Computed values

Li₂Nb₂Se₃S in P3m1, no. 156, (112̄0) facet, 5.2 Å thick film
functional: r²SCAN+D3(BJ)-ATM
electron affinity: 4.50 eV

LaPTe in Pnma, no. 62, (010) facet, 6.0 Å thick film
functional: r2SCAN meta-GGA
work function: 4.13 eV